Calculated properties

With PBEsol on HSE06 geometries, we obtain for Fe in an interstitial position (Fe<sub>i</sub>) in GaAs (gallium arsenide) (charge +1, spin 3/2, about C3v symmetry, nucleus: As with 4 Ga at 2.47 to 2.49 Å and 1 Fe at 2.88 Å, 2.88 Å from the atom with the most spin, mean of 3 alike) (remark: the isotropic part lacks core polarization; in a test radical the isotropic part was over 25% off the all-electron value) an isotropic part of the ⁷⁵As hyperfine interaction of 27.8 MHz and a ⁷⁵As dipolar hyperfine coupling A<sub>dip</sub> (A∥ = A<sub>iso</sub> + 2A_dip) of -2.22 MHz.